DFT results

| crystal | symmetry | functional | formation energy [eV per atom] |
|---|---|---|---|
| Sn2S3Se | No. 6 | r2SCAN+rVV10 | -0.6 |